Task: estimate the OFR2 result for Au₂Cu in I4/mmm, #139.
Answer: calculated band gap 0.00 eV

Q: What does r2SCAN give for the (001) surface of NaAsS₂ in C2/c, #15 (11.0 Å thick layer)?
A: The IP is 5.26 eV.

Task: estimate the LDA result for a Na dopant on an In site (Na_In) (7-fold site) in Pd₃In₇ in Im-3m, #229 (substitution level 1/28) (remark: doubtful).
Answer: average DOS within approximately ±0.4 eV of the Fermi level 0.279 states/eV per atom

Q: What does r²SCAN+rVV10 give for a sheet of CdMn2Br6 in P-31m (2 layers)?
A: The cleaving energy is 0.21 J m⁻².